{"compound": "AcBrO8Re2", "space_group": "C2/m, no. 12", "method": "r²SCAN", "average atomic basin volume of actinium from Bader analysis [Å³]": 22.7, "average atomic basin volume of rhenium from Bader analysis [Å³]": 12.4, "average atomic basin volume of oxygen from Bader analysis [Å³]": 19.5, "average atomic basin volume of bromine from Bader analysis [Å³]": 42.0}
{"compound": "CeCl6RbSc", "space_group": "C2/c, no. 15", "method": "r2SCAN+U", "density-of-states mass of conduction electrons [m₀]": 11, "effective density of states at the conduction band edge at 300 K [cm⁻³]": 9e+20, "E(next same-spin CB) − E(lowest CB) [eV]": 0.00, "energy separation to the opposite-spin conduction band minimum [eV]": 0.57, "hole effective mass [m₀]": 7.3, "hole DOS mass mdh [m₀]": 4.2}
{"compound": "AuCrF6", "space_group": "R-3, no. 148", "method": "r2SCAN+U", "Nv at 300 K [cm⁻³]": 1e+21, "energy separation to the next valence band of the same spin [eV]": 0.00, "absolute VBM↑–VBM↓ separation [eV]": 0.27}
{"compound": "BaCuSn3", "space_group": "I4mm, no. 107", "method": "r²SCAN", "number of 5p electrons per tin atom in filled states": 2.9, "EF-referenced center of mass of the occupied Sn 5p partial DOS [eV]": -3.00}
{"compound": "Rb2BaPa2S7", "space_group": "I4/mmm", "method": "r2SCAN+rVV10", "average QTAIM charge of Rb [e]": 0.84, "average QTAIM charge of Ba [e]": 1.59, "average QTAIM charge of Pa [e]": 2.33, "average QTAIM charge of S [e]": -1.13}
{"compound": "BNNb2", "space_group": "Cmcm, no. 63", "method": "r²SCAN", "average atomic basin volume of niobium from Bader analysis [Å³]": 12.1, "average atomic basin volume of boron from Bader analysis [Å³]": 9.3, "average atomic basin volume of nitrogen from Bader analysis [Å³]": 10.6}
{"compound": "La2Mg4PdAu", "space_group": "Amm2", "method": "r²SCAN", "cell volume per atom [Å^3/atom]": 24.3}
{"compound": "KGdZnSe3", "space_group": "Cmcm", "method": "r2SCAN+rVV10 shifted to the HSE06 gap", "long-wavelength limit of the optical refractive index n∞": 2.34, "ion-clamped dielectric constant": 5.49, "refractive index at 589 nm": 2.49, "optical birefringence (λ → ∞)": 0.119, "Δn(589 nm)": 0.158, "Abbe number (νd)": 12}